First-principles data

ordered In0.75Ga0.125Al0.125P in Pm was studied in GFN1-xTB (tight binding), where its B0 equals 69 GPa.